Calculated properties

At the HSE06 on r2SCAN geometries level, an H atom (of a hydroxyl; nearest O at 0.981 and 1.80 Å; its O has Ga at 2.02 Å (which has 6 O), In at 2.23 Å (5 O), In at 2.48 Å (5 O)) at interstitial H (charge +1; as a hydroxyl; nearest metals In at 2.3 Å, Ga at 2.4 Å, In at 2.5 Å, Ga at 2.6 Å and Ga at 2.9 Å) in amorphous InGaZnO4 (remark: such values missed their lab check, which had only other elements; a learned potential made the glass) shows a quadrupole coupling C_Q of ²H of 0.243 MHz and a field-gradient asymmetry η of 0.03.